DFT results

Task: estimate the r²SCAN result for Sc2AlN (P6_3/mmc).
Answer: volume per atom 16 A^3/atom

Task: estimate the r²SCAN result for Ca2MgN2 (P2_1/c).
Answer: magnetization M 0.0 μ_B/atom

Task: estimate the r²SCAN result for CoGa2 (P4/mmm).
Answer: width of the photon-energy interval showing hyperbolic behaviour 0.00 eV, C* (CIE L*C*h) 8, lightness L* 66, CIELAB a* -3, colour coordinate b* 8 and lowest of the three principal plasma energies 4.80 eV

Task: estimate the r²SCAN result for the (01-12) face of L11 CoPt (R-3m).
Answer: E_vac − E_F 5.3 eV